Simulation summary

According to r2SCAN meta-GGA, the complex formed by a substitutional Au atom and H at an interstitial site in diamond cubic silicon (charge +1, C1 symmetry, atom: the defect's H, with 1 Si and 1 Au as neighbours) has a Si–H–Au bond angle of 98 degrees.